Compound & Case & Method & Shortest interfacial H-Nb bond, adsorbate H to substrate Nb [angstrom] \\
\hline
H adatom on a bare Nb(110) slab & areal density of adsorbates: 0.81 nm⁻² & rev-vdW-DF2 & 2.04 \\